the reaction RhCp(CO)2* → Rh(CO)2* + (Cp)* on Rh(211) precovered with 7.9 NH per nm² (1.78 nm² cell) was studied in rev-vdW-DF2, where its length of the breaking Rh-C bond in the transition state equals 3.00 angstrom, its ν_imag of the transition state (magnitude, slab frozen) equals 58 cm⁻¹, its q_ads(TS), net Bader charge equals -0.69 e and its zero-point vibrational energy correction to the forward reaction barrier equals 0.00 eV.